| formula | space group | system | theory | remark | result |
|---|---|---|---|---|---|
| monoclinic ordered Hf0.5Zr0.5S2 | Cm | - | optPBE-vdW | doubtful: it includes the strain energy of another functional's geometry | ZrS2–HfS2 mixing energy (P63mc endmembers as reference) 0.713 meV per atom |
| Li2NbO3 | C2/m | Zn substituting for Li (site 3 of 3), 1 in 12 | r2SCAN+D3(BJ)-ATM | - | net spin magnetization integrated over the cell 1 μB; highest spin moment of any atom 0.248 μB |